[r2SCAN+rVV10] Cs₂NaP₇ (Cc, #9): formation energy from the elements = -0.5 eV/atom